Calculated properties

## niobium oxydiiodide (NbOI2) in C2
r2SCAN+rVV10 results
nearest neighbours (Nb–O): 1.83 Å
nearest neighbours (Nb–I): 2.77 Å

## MgBeSe2 in I-42d
r2SCAN results
nearest neighbours (Be–Se): 2.26 Å
nearest neighbours (Mg–Se): 2.57 Å

## NdTeCl in P4/nmm
r2SCAN+rVV10 results
nearest neighbours (Nd–Cl): 2.97 Å
nearest neighbours (Nd–Te): 3.25 Å

## Mg3MoO6 in R3
r2SCAN results
nearest neighbours (Mo–O): 1.86 Å
nearest neighbours (Mg–O): 1.99 Å

## magnesium molybdate (MgMoO4) in Cmcm
r2SCAN results
nearest neighbours (Mo–O): 1.73 Å
nearest neighbours (Mg–O): 2.06 Å

## TaNiGe in Pnma
r2SCAN results
nearest neighbours (Ni–Ge): 2.32 Å
nearest neighbours (Ta–Ge): 2.68 Å

## TaVC2 in R-3m
r2SCAN results
nearest neighbours (V–C): 2.14 Å
nearest neighbours (Ta–C): 2.19 Å

## CsIn3F10 in Pmma
r2SCAN results
nearest neighbours (In–F): 2.07 Å
nearest neighbours (Cs–F): 2.98 Å

## NaCu(SO4)F in C2/c
r2SCAN results
nearest neighbours (S–O): 1.47 Å
nearest neighbours (Cu–F): 1.88 Å
nearest neighbours (Na–F): 2.20 Å

## AsTeS2 in P1
r2SCAN+rVV10 results
nearest neighbours (As–S): 2.27 Å
nearest neighbours (Te–S): 2.40 Å

## ScAlTe3 in Ama2
r2SCAN+rVV10 results
nearest neighbours (Al–Te): 2.58 Å
nearest neighbours (Sc–Te): 2.88 Å

## KNaNdTaO5 in P4/nmm
r2SCAN results
nearest neighbours (Ta–O): 1.84 Å
nearest neighbours (Na–O): 2.26 Å
nearest neighbours (Nd–O): 2.48 Å
nearest neighbours (K–O): 2.88 Å

## SrLa2O4 in Fd-3m
r2SCAN results
nearest neighbours (La–O): 2.44 Å
nearest neighbours (Sr–O): 2.48 Å

## CsNa2BO3 in Pmmn
r2SCAN results
nearest neighbours (B–O): 1.38 Å
nearest neighbours (Na–O): 2.35 Å
nearest neighbours (Cs–O): 2.95 Å

## TlPt2S3 in P-3m1
r2SCAN results
nearest neighbours (Pt–S): 2.35 Å
nearest neighbours (Tl–Pt): 3.07 Å

## CeNiGe in P6_3/mmc
r2SCAN results
nearest neighbours (Ni–Ge): 2.41 Å
nearest neighbours (Ce–Ni): 3.07 Å

## Cu3TaTeSe3 in R3m
r2SCAN results
nearest neighbours (Ta–Se): 2.44 Å
nearest neighbours (Cu–Se): 2.45 Å
nearest neighbours (Cu–Te): 2.60 Å

## BaCu(CO3)F2 in Pbcm
r2SCAN results
nearest neighbours (C–O): 1.27 Å
nearest neighbours (Cu–F): 1.91 Å
nearest neighbours (Ba–F): 2.81 Å

## BaSn2IF5 in Pmma
r2SCAN+rVV10 results
nearest neighbours (Sn–F): 2.07 Å
nearest neighbours (Ba–F): 2.66 Å
nearest neighbours (I–F): 3.57 Å

## CoNiSi4 in P4/mmm
r2SCAN results
nearest neighbours (Co–Si): 2.30 Å
nearest neighbours (Ni–Si): 2.32 Å

## perovskite calcium zirconium sulfide
r2SCAN results
nearest neighbours (Zr–S): 2.55 Å
nearest neighbours (Ca–S): 2.82 Å

## CuScTiS4 in Imma
r2SCAN results
nearest neighbours (Cu–S): 2.27 Å
nearest neighbours (Ti–S): 2.43 Å
nearest neighbours (Sc–S): 2.54 Å

## CuMg(SO4)2 in P2_1/c
r2SCAN results
nearest neighbours (S–O): 1.46 Å
nearest neighbours (Cu–O): 1.91 Å
nearest neighbours (Mg–O): 2.01 Å

## CaNb4O11 in P6_322
r2SCAN results
nearest neighbours (Nb–O): 1.96 Å
nearest neighbours (Ca–O): 2.46 Å